Simulation summary

compound & space group & case & functional & mean outward relaxation of the nearest neighbours around the defect [Å] & maximum host-atom displacement Δr$_{max}$ [Å] \\
\hline
CaBe$_2$Ge$_2$ & P4/nmm, tetragonal & Ge$_{\mathrm{Be}}^{0}$ (5-fold site), cell size N$_{atoms}$ = 30 & GGA-PBE & 0.168 & 0.230 \\
ordered Sn$_{0.75}$Si$_{0.25}$C & P-43m, cubic & Va$_{\mathrm{C}}^{0}$, cell size N$_{atoms}$ = 32 & GGA-PBEsol & -0.051 & 0.135 \\
Sc$_2$YN$_3$ & P-3m1, trigonal & Sc$_{\mathrm{Y}}^{0}$, cell size N$_{atoms}$ = 24 & GGA-PBEsol & -0.058 & 0.058 \\
WMoCSi & P3m1, trigonal & Va$_{\mathrm{C}}^{0}$, cell size N$_{atoms}$ = 36 & r2SCAN meta-GGA & 0.059 & 0.100 \\
ordered GaTe$_{0.75}$Se$_{0.25}$ & P3m1, trigonal & Va$_{\mathrm{Ga}}^{0}$ (site 2 of 4), cell size N$_{atoms}$ = 32 & r2SCAN+D3(BJ) & -0.515 & 1.211 \\
Hg5S3Te2 & Cm & neutral S vacancy (site 2 of 3), 30-atom cell & r2SCAN meta-GGA & -0.119 & 2.308 \\
CsAuSe & Cmcm, orthorhombic & Cs$_{\mathrm{Au}}^{0}$, cell size N$_{atoms}$ = 24 & GGA-PBE & 0.425 & 0.738 \\
BaBe$_3$O$_4$ & P-62c, hexagonal & Va$_{\mathrm{Be}}^{0}$ (4-fold site), cell size N$_{atoms}$ = 64 & GGA-PBE & 0.287 & 0.345 \\
ordered Mg$_{0.5}$Hg$_{0.5}$Te & R3m, rhombohedral & Va$_{\mathrm{Mg}}^{0}$, cell size N$_{atoms}$ = 28 & r2SCAN meta-GGA & -0.203 & 0.295 \\
ordered Mg$_{0.5}$Cd$_{0.5}$SnO$_3$ & R3, rhombohedral & Va$_{\mathrm{Cd}}^{0}$, cell size N$_{atoms}$ = 40 & GGA-PBEsol & 0.080 & 0.170 \\
cubic Hf$_3$N$_4$ & I-43d, cubic & Va$_{\mathrm{N}}^{0}$, cell size N$_{atoms}$ = 28 & r2SCAN meta-GGA & 0.004 & 0.107 \\
GeSi7 & R3m & neutral Si vacancy (site 3 of 7), 32-atom cell & GGA-PBEsol & -0.171 & 0.304 \\
Cd$_3$Zn$_3$Se$_2$Te$_4$ & P3m1, trigonal & Va$_{\mathrm{Se}}^{0}$ (next to 3 Cd and 1 Zn), cell size N$_{atoms}$ = 36 & GGA-PBEsol & -0.323 & 0.789 \\
SrAl4 & I4/mmm & neutral Al vacancy (4-fold site), 25-atom cell & GGA-PBE & -0.263 & 0.263 \\
ordered In$_{0.5}$Ga$_{0.5}$N & P3m1, trigonal & Va$_{\mathrm{N}}^{0}$ (next to 1 Ga and 3 In), (0001) biaxial strain ε = +1% (indexed on the ordered crystal's axes), 36 atoms per cell & GGA-PBEsol & -0.075 & 0.158 \\
NiAsSe & P2$_1$3, cubic & Ni$_{\mathrm{As}}^{0}$, cell size N$_{atoms}$ = 24 & GGA-PBE & -0.003 & 0.242 \\
Zr$_2$TiPtSi$_4$ & Pm, monoclinic & Pt$_{\mathrm{Si}}^{0}$ (next to 2 Pt, 3 Si, 1 Ti and 4 Zr), cell size N$_{atoms}$ = 32 & r2SCAN meta-GGA & 0.049 & 0.198 \\
FeSi-type AuBe & - & Be$_{\mathrm{Au}}^{0}$, cell size N$_{atoms}$ = 32 & r2SCAN meta-GGA & 0.029 & 0.166 \\
In2Ga2SSe3 & P3m1 & neutral Se vacancy (site 1 of 3), under +1% of biaxial strain in the (0001) plane (on the ordered crystal's own axes), 32-atom cell & PBE+D3(BJ) & -0.271 & 0.279 \\
In$_2$ScAlO$_6$ & P-6m2, hexagonal & Va$_{\mathrm{Sc}}^{0}$, cell size N$_{atoms}$ = 40 & GGA-PBEsol & 0.074 & 0.521 \\
MgZnSiO$_4$ & Imma, orthorhombic & Va$_{\mathrm{O}}^{0}$ (next to 1 Mg, 1 Si and 2 Zn), cell size N$_{atoms}$ = 28 & r2SCAN meta-GGA & -0.129 & 0.273 \\
Sn$_4$Ge$_3$Si$_5$ & Cm, monoclinic & Ge$_{\mathrm{Si}}^{0}$ (site 2 of 5), cell size N$_{atoms}$ = 36 & GGA-PBEsol & 0.038 & 0.043 \\
ordered Ge$_{0.25}$Si$_{0.75}$O$_2$ & P2/m, monoclinic & Si$_{\mathrm{Ge}}^{0}$, cell size N$_{atoms}$ = 48 & r2SCAN meta-GGA & -0.070 & 0.080 \\
ordered TiS$_{1.5}$Se$_{0.5}$ & P3m1, trigonal & Va$_{\mathrm{S}}^{0}$ (site 3 of 3), cell size N$_{atoms}$ = 24 & r2SCAN+D3(BJ) & 0.207 & 0.211 \\